MgZnO2 (R-3m), under -1.5% of biaxial strain in the (0001) plane ({111} on the underlying cubic axes) by DFT-PBEsol => lattice parameter a 2.962 Å, lattice parameter c 14.74 Å
Si2GeN4 (P2_1/m, #11), C atom occupying a N lattice site (site 2 of 4), 1 in 16 by DFT-r2SCAN => lattice parameter a 7.773 Å, cell parameter along the b axis 2.979 Å, lattice parameter c 7.799 Å, doped-site bond distance d_avg, averaged over the 3 nearest neighbours 1.814 Å, relative change in volume per atom 1.365 %
ThNiIn (P-62m) by DFT-r2SCAN => lattice parameter a 7.321 Å, lattice parameter c 4.154 Å, mass density 10.48 g/cm³, mean NN distance 2.851 Å, shortest interatomic distance 2.732 Å; vs expt.: a = 7.367 Å (Fe2P type, along a)
CuAl4 (I4/mmm, #139) by DFT-PBE => lattice parameter a 2.838 Å, lattice parameter c 19.05 Å
NbWAlC (P6_3mc, #186) by DFT-r2SCAN => lattice parameter a 3.050 Å, lattice parameter c 13.71 Å
fluorite CaF2, O atom occupying a F lattice site, 1 in 16 by DFT-PBE => lattice parameter a 5.520 Å, doped-site bond distance d_avg, averaged over the 4 nearest neighbours 2.404 Å, relative change in volume per atom 0.585 %
InAl3O6 (R3), Zr substituting for Al (site 1 of 3), 1 in 12 by DFT-PBE => lattice parameter a 5.080 Å, lattice parameter c 13.46 Å, doped-site bond distance d_avg, averaged over the 6 nearest neighbours 2.112 Å, relative change in volume per atom 2.965 %
rhombohedral In2O3, Ga atom occupying an In lattice site, 1 in 12 by DFT-PBE => lattice parameter a 5.538 Å, lattice parameter c 14.68 Å, doped-site bond distance d_avg, averaged over the 6 nearest neighbours 2.082 Å, relative change in volume per atom -2.108 %
calcite-type GaBO3 (R-3c), Zn substituting for Ga, 1 in 8 by DFT-PBEsol => lattice parameter a 4.599 Å, lattice parameter c 14.26 Å, doped-site bond distance d_avg, averaged over the 6 nearest neighbours 2.068 Å, relative change in volume per atom 1.057 %
HfSiC2 (Cm, #8), Sc atom occupying a Hf lattice site (site 1 of 2), under -1.5% of biaxial strain in the (11-20) plane (on the ordered crystal's own axes), 1 in 8 by DFT-PBE => lattice parameter a 5.685 Å, cell parameter along the b axis 3.365 Å, lattice parameter c 10.87 Å, doped-site bond distance d_avg, averaged over the 4 nearest neighbours 2.148 Å, relative change in volume per atom -0.161 %
ordered AgAl0.5Ga0.5AsI (C2, #5) by DFT-PBEsol => lattice parameter a 8.617 Å, cell parameter along the b axis 12.01 Å, lattice parameter c 6.108 Å, mass density 5.281 g/cm³, mean NN distance 2.494 Å, conventional-cell β 134.6 degrees
V2WGe6 (C222, #21) by DFT-PBE => lattice parameter a 4.852 Å, cell parameter along the b axis 8.397 Å, lattice parameter c 6.649 Å, mass density 8.845 g/cm³, mean NN distance 2.606 Å, shortest interatomic distance 2.593 Å
Au3CuSn4 (P2/m) by DFT-PBEsol => lattice parameter a 5.412 Å, cell parameter along the b axis 4.311 Å, lattice parameter c 7.375 Å, conventional-cell β 90.47 degrees
ordered Ge0.5SiSn0.5C (P3m1, #156) by DFT-PBEsol => lattice parameter a 3.489 Å, lattice parameter c 8.763 Å
ZrC, (001) film, about 12 Å thick by DFT-PBE => lattice parameter a 3.330 Å, mean NN distance 2.306 Å, thickness between the outermost atoms 9.397 Å
MgZn3O4 (Pm), Ga substituting for Zn (site 2 of 3), 1 in 12 by DFT-PBEsol => lattice parameter a 5.203 Å, cell parameter along the b axis 3.256 Å, lattice parameter c 5.621 Å, doped-site bond distance d_avg, averaged over the 4 nearest neighbours 1.884 Å, relative change in volume per atom 0.836 %
Cr2AgTe4 (I4_1/amd, #141), Bi atom occupying an Ag lattice site, 1 in 4 by DFT-PBEsol => lattice parameter a 8.089 Å, lattice parameter c 11.41 Å, doped-site bond distance d_avg, averaged over the 4 nearest neighbours 2.926 Å, relative change in volume per atom 4.044 %
GdRuPdSi2 (I-4m2, #119) by DFT-PBE => lattice parameter a 4.089 Å, lattice parameter c 10.14 Å, mass density 8.244 g/cm³, mean NN distance 2.569 Å, shortest interatomic distance 2.426 Å
Ti4NbRu5 (P4/m, #83) by DFT-PBEsol => lattice parameter a 6.858 Å, lattice parameter c 3.062 Å, mass density 9.107 g/cm³, mean NN distance 2.637 Å, shortest interatomic distance 2.631 Å
beta-GaS (P6_3/mmc, #194), Zn atom occupying a Ga lattice site, under +0.8% of biaxial strain in the (0001) plane, 1 in 16 by PBE+D3(BJ) => lattice parameter a 3.617 Å, lattice parameter c 15.19 Å, doped-site bond distance d_avg, averaged over the 4 nearest neighbours 2.349 Å, relative change in volume per atom -1.710 %
Mg2Zr3O8 (P6_3mc, #186) by DFT-r2SCAN => lattice parameter a 6.374 Å, lattice parameter c 9.268 Å
ordered Mo0.5W0.5Co2 (F-43m, #216), Mn atom occupying a Co lattice site, 6.25% Mn by DFT-PBEsol => lattice parameter a 6.538 Å, doped-site bond distance d_avg, averaged over the 6 nearest neighbours 2.294 Å, relative change in volume per atom 0.435 %
ordered In0.25Ga0.75Se0.75S0.25 (P3m1, #156), P atom occupying a Se lattice site (site 3 of 3), 1 in 12 by PBE+D3(BJ) => lattice parameter a 3.798 Å, lattice parameter c 15.52 Å, doped-site bond distance d_avg, averaged over the 3 nearest neighbours 2.333 Å, relative change in volume per atom -1.966 %
ordered Cd0.75Zn0.25O (C2/m, #12) by DFT-PBE => lattice parameter a 10.95 Å, cell parameter along the b axis 3.288 Å, lattice parameter c 5.728 Å, mass density 7.637 g/cm³, mean NN distance 2.269 Å, conventional-cell β 100.1 degrees